Computed values

Q: What does r²SCAN+U give for La2MnSnO6 (R-3)?
A: The electron occupation of the 5d subshell per lanthanum atom is 1.2, the normalized first moment of the occupied La 5d projected density of states about the VBM is -4.13 eV, the electron occupation of the 4f subshell per lanthanum atom is 0.2, the normalized first moment of the occupied La 4f projected density of states about the VBM is -3.36 eV, the electron occupation of the 3d subshell per manganese atom is 5.2 and the normalized first moment of the occupied Mn 3d projected density of states about the VBM is -2.61 eV.

Q: What does r2SCAN give for Ti6ZnAl5 (Cmmm)?
A: The electron occupation of the 3d subshell per titanium atom is 3.0, the centroid of the occupied Ti 3d PDOS (EF = 0) is -1.48 eV, the electron occupation of the 3d subshell per zinc atom is 9.9, the centroid of the occupied Zn 3d PDOS (EF = 0) is -7.32 eV, the electron occupation of the 3p subshell per aluminum atom is 2.5 and the centroid of the occupied Al 3p PDOS (EF = 0) is -3.04 eV.

Task: estimate the r2SCAN result for Y6BaSi3B6O24F2 (#156).
Answer: electron occupation of the 5p subshell per barium atom 5.9, normalized first moment of the occupied Ba 5p projected density of states about the VBM -9.97 eV, electron occupation of the 4d subshell per yttrium atom 1.1, normalized first moment of the occupied Y 4d projected density of states about the VBM -2.71 eV, electron occupation of the 3p subshell per silicon atom 0.9 and normalized first moment of the occupied Si 3p projected density of states about the VBM -4.04 eV

Q: What does r²SCAN+rVV10 give for PtIrLa4I2 (#10)?
A: The electron occupation of the 5d subshell per platinum atom is 8.8, the centroid of the occupied Pt 5d PDOS (EF = 0) is -4.00 eV, the electron occupation of the 5p subshell per iodine atom is 5.3 and the centroid of the occupied I 5p PDOS (EF = 0) is -5.05 eV.

Task: estimate the r2SCAN result for RhCaP2O7 (#74).
Answer: electron occupation of the 4d subshell per rhodium atom 7.6, centroid of the occupied Rh 4d PDOS (EF = 0) -1.90 eV, electron occupation of the 3p subshell per phosphorus atom 1.1, centroid of the occupied P 3p PDOS (EF = 0) -7.02 eV, electron occupation of the 2p subshell per oxygen atom 5.0 and centroid of the occupied O 2p PDOS (EF = 0) -4.69 eV

Task: estimate the r2SCAN result for Pt2YSr (#123).
Answer: electron occupation of the 4d subshell per yttrium atom 2.1, centroid of the occupied Y 4d PDOS (EF = 0) -3.20 eV, electron occupation of the 5d subshell per platinum atom 9.2 and centroid of the occupied Pt 5d PDOS (EF = 0) -3.08 eV

Task: estimate the r2SCAN result for Sn3Pd2Sr2 (#12).
Answer: electron occupation of the 4d subshell per palladium atom 9.4, centroid of the occupied Pd 4d PDOS (EF = 0) -3.40 eV, electron occupation of the 5s subshell per tin atom 1.5, centroid of the occupied Sn 5s PDOS (EF = 0) -7.53 eV, electron occupation of the 5p subshell per tin atom 3.0 and centroid of the occupied Sn 5p PDOS (EF = 0) -2.84 eV

Q: What does r2SCAN give for AgAu2Sn4 (C2/m)?
A: The electron occupation of the 5p subshell per tin atom is 2.6 and the centroid of the occupied Sn 5p PDOS (EF = 0) is -3.09 eV.

Q: What does r2SCAN give for RuNb3Ta4 (#123)?
A: The electron occupation of the 5d subshell per tantalum atom is 3.9, the centroid of the occupied Ta 5d PDOS (EF = 0) is -2.02 eV, the electron occupation of the 4d subshell per niobium atom is 4.3, the centroid of the occupied Nb 4d PDOS (EF = 0) is -1.80 eV, the electron occupation of the 4d subshell per ruthenium atom is 7.3 and the centroid of the occupied Ru 4d PDOS (EF = 0) is -3.12 eV.

Task: estimate the r2SCAN result for In2Pd3Sc (#123).
Answer: electron occupation of the 5p subshell per indium atom 2.1 and centroid of the occupied In 5p PDOS (EF = 0) -3.66 eV

Q: What does r2SCAN give for ReSm2C2 (#62)?
A: The electron occupation of the 5d subshell per samarium atom is 2.1, the centroid of the occupied Sm 5d PDOS (EF = 0) is -2.60 eV, the electron occupation of the 5d subshell per rhenium atom is 5.7, the centroid of the occupied Re 5d PDOS (EF = 0) is -3.24 eV, the electron occupation of the 2p subshell per carbon atom is 3.2 and the centroid of the occupied C 2p PDOS (EF = 0) is -3.32 eV.

Q: What does r2SCAN give for Al3CuPd2 (#164)?
A: The electron occupation of the 4d subshell per palladium atom is 9.4, the centroid of the occupied Pd 4d PDOS (EF = 0) is -4.41 eV, the electron occupation of the 3d subshell per copper atom is 9.7, the centroid of the occupied Cu 3d PDOS (EF = 0) is -3.98 eV, the electron occupation of the 3p subshell per aluminum atom is 2.3 and the centroid of the occupied Al 3p PDOS (EF = 0) is -4.45 eV.

Q: What does r²SCAN+rVV10 give for PuCe3K3S8 (#166)?
A: The electron occupation of the 5f subshell per plutonium atom is 5.2, the centroid of the occupied Pu 5f PDOS (EF = 0) is -1.05 eV, the electron occupation of the 3p subshell per sulfur atom is 4.7 and the centroid of the occupied S 3p PDOS (EF = 0) is -2.63 eV.

Q: What does r2SCAN give for Zr3Yb4O12 (#1)?
A: The electron occupation of the 5d subshell per ytterbium atom is 1.1, the normalized first moment of the occupied Yb 5d projected density of states about the VBM is -3.25 eV, the electron occupation of the 4f subshell per ytterbium atom is 13.1, the normalized first moment of the occupied Yb 4f projected density of states about the VBM is -1.29 eV, the electron occupation of the 4d subshell per zirconium atom is 1.7 and the normalized first moment of the occupied Zr 4d projected density of states about the VBM is -3.65 eV.

Task: estimate the r2SCAN result for CaNiIn5 (P4/mmm).
Answer: electron occupation of the 3d subshell per nickel atom 8.9, centroid of the occupied Ni 3d PDOS (EF = 0) -1.92 eV, electron occupation of the 5s subshell per indium atom 1.2, centroid of the occupied In 5s PDOS (EF = 0) -5.55 eV, electron occupation of the 5p subshell per indium atom 2.2 and centroid of the occupied In 5p PDOS (EF = 0) -3.18 eV

Q: What does r2SCAN give for ZnPt3Y4 (#25)?
A: The electron occupation of the 4d subshell per yttrium atom is 2.1, the centroid of the occupied Y 4d PDOS (EF = 0) is -2.42 eV, the electron occupation of the 5d subshell per platinum atom is 9.0, the centroid of the occupied Pt 5d PDOS (EF = 0) is -3.48 eV, the electron occupation of the 3d subshell per zinc atom is 9.9 and the centroid of the occupied Zn 3d PDOS (EF = 0) is -7.44 eV.